Computed values

Al3CuLa (space group I4mm) by DFT (r2SCAN) → density 4.80 g/cm³, energy above competing phases -31 meV/atom, cohesive energy 4.23 eV/atom, states at Fermi level 0.27 per eV per atom
Ga4Th3 (space group Immm) by DFT (PBE) → density 9.43 g/cm³, energy above competing phases 2 meV/atom, cohesive energy 4.76 eV/atom, states at Fermi level 0.71 per eV per atom
Li18Na10O28Si7 (space group P1) by DFT (r2SCAN) → density 2.51 g/cm³, energy above competing phases 49 meV/atom, cohesive energy 4.83 eV/atom
Ba2CdCl2F4 (space group I4/mmm) by r²SCAN+rVV10 → density 5.10 g/cm³, energy above competing phases 65 meV/atom, cohesive energy 4.58 eV/atom